## B7N4Sb3 [I-4m2]
PBEsol results
atomic volume: 11 Å³ per atom